First-principles data

Task: estimate the DFT (PBEsol) result for La4Al2N3 (P-3m1).
Answer: average volume per atom 21 A^3/atom

Task: estimate the DFT (r2SCAN) result for Sc3Co (Pnma).
Answer: density 3.99 g cm⁻³, E_hull (compound itself excluded from the hull) 19 meV atom⁻¹, cohesion energy 4.33 eV/atom and total DOS at the Fermi energy 0.99 per eV per atom

Q: What does r²SCAN+rVV10 give for Cs6Ag3Ta2AsTe4S8 (Fddd)?
A: The average volume per atom is 34 A^3/atom.

Q: What does r²SCAN+U give for Mg7NiO8 (P4/mmm)?
A: The average volume per atom is 9 A^3/atom.

Task: estimate the DFT (r2SCAN) result for Mg36Hf4BiN3 (P-3m1).
Answer: density 3.26 g cm⁻³, E_hull (compound itself excluded from the hull) 37 meV atom⁻¹, cohesion energy 2.61 eV/atom and total DOS at the Fermi energy 0.40 per eV per atom

Task: estimate the r²SCAN+U result for Mg8Ni15RhO24 (Cmm2).
Answer: max. atomic moment 1.67 μB, spontaneous magnetization 0.03 T and FM stabilisation energy against the most favourable competing order -66 meV per magnetic atom

Task: estimate the learned potential, on a structure that it relaxed and DFT didn't result for the (11-1) surface of RuGa2Sb6 (P-1).
Answer: ΔE_O* (MLFF energy and relaxation, not DFT-relaxed) 0.59 eV, ΔE_S* (MLFF energy and relaxation, not DFT-relaxed) -0.33 eV and ΔE_O* − ΔE_S* (ML potential, geometry relaxed by the same potential and not by DFT) 0.92 eV

Task: estimate the hybrid DFT (HSE06) result for TiV4MoO9 (P3).
Answer: average volume per atom 10 A^3/atom